Simulation summary

compound, symmetry, case, method, result
NaFrH2, P4/nmm, "neutral v_{H} defect (4-fold site), 32-atom supercell", r²SCAN+rVV10, theoretical largest energy gap near the Fermi level 1.902 eV; theoretical HOMO-LUMO gap 0.568 eV
Mn2Fe4MgZnN2, I4/mmm, -, r2SCAN meta-GGA, "Hill-averaged Poisson ratio 0.328; polycrystalline longitudinal sound velocity 6.231 km/s; speed of sound (shear waves, polycrystal) 3.153 km/s; Debye temperature from elastic wave velocities 463.1 K"
CrPS4, C2/m, -, rVV10, magnetic moment 0.50 Bohr magnetons per atom
T′-CuLa2O4, I4/mmm, "Nb_{Cu} defect, sublattice concentration 1/5", r2SCAN meta-GGA, unit-cell parameter a 4.046 Å; length of lattice vector c 12.58 Å; average distance from the dopant site to its 4 nearest neighbors 1.950 Å; ΔV/V (per-atom volumes) 2.433 %
Al2NP, Cm, -, r2SCAN meta-GGA, heat of formation -0.94 eV/atom
Ga3RhCa3Ge2, P-62m, "neutral v_{Ge} defect, 27-atom supercell", DFT-LDA, average DOS within approximately ±0.4 eV of the Fermi level 0.474 states/eV per atom
GaAgSc, -, "(100)-oriented film, approximately 9 Å in thickness, {11-20}-oriented in the parent hexagonal frame, palladium in place of the outermost silver", r2SCAN meta-GGA, theoretical E_gap 0.00 eV
Ti2AlN, P63/mmc, "Pb substituting for Ti, 2.78% Pb", HSE06 hybrid DFT, average DOS within approximately ±0.4 eV of the Fermi level 0.315 states/eV per atom